First-principles data

Crystal; System; Method; Remark; ¹⁷O QCC (C_Q) [MHz]; Asymmetry parameter η of the electric field gradient tensor
amorphous InGaZnO₄ generated with a cooling rate of 3 K/ps; "O atom (bonded to 1 In, 2 Ga and 1 Zn; 2.74 Å from the defect) at interstitial H (charge +1; as a hydroxyl; nearest metals Ga at 2.5 Å, Ga at 2.5 Å, In at 2.7 Å, In at 2.7 Å and In at 3.0 Å)"; r2SCAN; "such values missed their lab check; a learned potential made the glass"; 1.55; 0.73